## BiZr₉Te₁₇ (P3m1, no. 156), (0001)-oriented surface, slab: large
r²SCAN results
adsorption energy of H by r2SCAN: 0.08 eV
adsorption energy of N by r2SCAN: -1.03 eV
adsorption energy of H less that of N by r2SCAN: 1.11 eV

## Sc₂Hf₂ZrN₅ (I4/mmm, no. 139), slab: large
r²SCAN results
adsorption energy of H by r2SCAN: -0.39 eV

## NiNbO₄ (C2/m, no. 12), (401̄)-oriented surface
r²SCAN results
adsorption energy of H by r2SCAN: -1.71 eV

## Zr₂MoCN (Pmma, no. 51), (001)-oriented surface
r²SCAN results
adsorption energy of H by r2SCAN: -0.10 eV

## Ni₄GeAs (Pnma, no. 62), slab: large
r²SCAN results
adsorption energy of H by r2SCAN: -0.45 eV
adsorption energy of Cl by r2SCAN: -1.29 eV
adsorption energy of H less that of Cl by r2SCAN: 0.83 eV

## MgNiPt4Zn4 (P21/m), (001) surface, slab: large
r²SCAN results
adsorption energy of H by r2SCAN: -0.60 eV
adsorption energy of S by r2SCAN: -1.39 eV
adsorption energy of H less that of S by r2SCAN: 0.79 eV

## Ir₅Pt₂ (R3̄m, no. 166), (0001)-oriented surface
r²SCAN results
adsorption energy of H by r2SCAN: -0.41 eV

## Mn2Co3Ge (Cmmm), (010) surface
r²SCAN results
adsorption energy of H by r2SCAN: -0.90 eV
adsorption energy of CO by r2SCAN: -2.07 eV
adsorption energy of H less that of CO by r2SCAN: 1.17 eV

## MgMnAl₂ (P4/nmm, no. 129), (001)-oriented surface, slab: large
r²SCAN results
adsorption energy of H by r2SCAN: -0.09 eV
adsorption energy of N by r2SCAN: -2.35 eV
adsorption energy of H less that of N by r2SCAN: 2.26 eV

## Ti12Rh8Au5 (I4/mmm), (001) surface, slab: large
r²SCAN results
adsorption energy of H by r2SCAN: 0.36 eV

## TiNb₃S₆ (P6₃22, no. 182), (0001)-oriented surface, slab: large
r²SCAN results
adsorption energy of H by r2SCAN: -0.41 eV

## CuAsTe (Pnma, no. 62), (100)-oriented surface, slab: large
r²SCAN results
adsorption energy of H by r2SCAN: 0.76 eV
adsorption energy of Cl by r2SCAN: -0.25 eV
adsorption energy of H less that of Cl by r2SCAN: 1.02 eV

## ordered TiGe₀.₅Si₁.₅ (Pmma, no. 51), (001)-oriented surface, slab: large
r²SCAN results
adsorption energy of H by r2SCAN: -0.05 eV
adsorption energy of CO by r2SCAN: -0.97 eV
adsorption energy of H less that of CO by r2SCAN: 0.92 eV

## Sc₃TiTa₄C₈ (R3̄m, no. 166), (011̄2)-oriented surface
r²SCAN results
adsorption energy of H by r2SCAN: -0.64 eV

## Ni₄ZnGa₃ (Im3̄m, no. 229), (110)-oriented surface, slab: large
r²SCAN results
adsorption energy of H by r2SCAN: -0.47 eV
adsorption energy of CH3 by r2SCAN: 0.83 eV
adsorption energy of H less that of CH3 by r2SCAN: -1.30 eV

## MoSb₂Te (P1̄, no. 2), (001)-oriented surface, slab: large
r²SCAN results
adsorption energy of H by r2SCAN: -0.12 eV
adsorption energy of OH by r2SCAN: -0.15 eV
adsorption energy of H less that of OH by r2SCAN: 0.03 eV

## NiCuZn₂ (Fm3̄m, no. 225), (110)-oriented surface, slab: large
r²SCAN results
adsorption energy of H by r2SCAN: -0.39 eV
adsorption energy of CH3 by r2SCAN: 0.86 eV
adsorption energy of H less that of CH3 by r2SCAN: -1.24 eV

## CoNi₃Ge₄ (Pm, no. 6), (011)-oriented surface, slab: large
r²SCAN results
adsorption energy of H by r2SCAN: -0.27 eV
adsorption energy of S by r2SCAN: -1.12 eV
adsorption energy of H less that of S by r2SCAN: 0.84 eV

## MnSn (P6/mmm), (0001) surface, slab: large
r²SCAN results
adsorption energy of H by r2SCAN: -0.43 eV
adsorption energy of CO by r2SCAN: -1.30 eV
adsorption energy of H less that of CO by r2SCAN: 0.87 eV

## WPt₃ (P3̄m1, no. 164), (0001)-oriented surface, slab: large
r²SCAN results
adsorption energy of H by r2SCAN: -0.52 eV
adsorption energy of OH by r2SCAN: 1.16 eV
adsorption energy of H less that of OH by r2SCAN: -1.68 eV

## MgPt (P4/mmm, no. 123), (101)-oriented surface, slab: large
r²SCAN results
adsorption energy of H by r2SCAN: -0.64 eV
adsorption energy of S by r2SCAN: -1.36 eV
adsorption energy of H less that of S by r2SCAN: 0.72 eV

## MgHf₃Zn₂Al₁₈ (Pmmm, no. 47), (001)-oriented surface, slab: large
r²SCAN results
adsorption energy of H by r2SCAN: -0.03 eV
adsorption energy of N by r2SCAN: -1.28 eV
adsorption energy of H less that of N by r2SCAN: 1.24 eV

## Zn₂Ga₇As₉ (Imm2, no. 44), (011)-oriented surface, slab: large
r²SCAN results
adsorption energy of H by r2SCAN: -0.37 eV
adsorption energy of O by r2SCAN: 0.66 eV
adsorption energy of H less that of O by r2SCAN: -1.04 eV

## Rh₇In₃ (C2/m, no. 12), (112̄)-oriented surface
r²SCAN results
adsorption energy of H by r2SCAN: -0.80 eV
adsorption energy of S by r2SCAN: -2.29 eV
adsorption energy of H less that of S by r2SCAN: 1.49 eV

## IrCu (P3̄m1, no. 164), (0001)-oriented surface
r²SCAN results
adsorption energy of H by r2SCAN: -0.35 eV
adsorption energy of CO by r2SCAN: -1.01 eV
adsorption energy of H less that of CO by r2SCAN: 0.67 eV

## Cu2Sb-type MnAlGe, (001)-oriented surface, slab: large
r²SCAN results
adsorption energy of H by r2SCAN: -0.26 eV
adsorption energy of N by r2SCAN: 0.39 eV
adsorption energy of H less that of N by r2SCAN: -0.66 eV

## ZrGeSi (Cmcm, no. 63), (021)-oriented surface, slab: large
r²SCAN results
adsorption energy of H by r2SCAN: -0.19 eV

## Cu₄ScSe₄ (P3̄m1, no. 164), (0001)-oriented surface, slab: large
r²SCAN results
adsorption energy of H by r2SCAN: 0.14 eV
adsorption energy of CO by r2SCAN: -0.52 eV
adsorption energy of H less that of CO by r2SCAN: 0.67 eV

## ScTi₃C₃N (P4/nmm, no. 129), (001)-oriented surface, slab: large
r²SCAN results
adsorption energy of H by r2SCAN: -0.29 eV

## half-Heusler TiFeSb, (111)-oriented surface, slab: large
r²SCAN results
adsorption energy of H by r2SCAN: -1.09 eV
adsorption energy of N by r2SCAN: -2.23 eV
adsorption energy of H less that of N by r2SCAN: 1.14 eV

## HfZr₂As₃ (I4/mmm, no. 139), (001)-oriented surface, slab: large
r²SCAN results
adsorption energy of H by r2SCAN: -0.12 eV

## Pd₃PtGa₄ (R3, no. 146), slab: large
r²SCAN results
remark: −0.44 eV on another face
adsorption energy of H by r2SCAN: 0.10 eV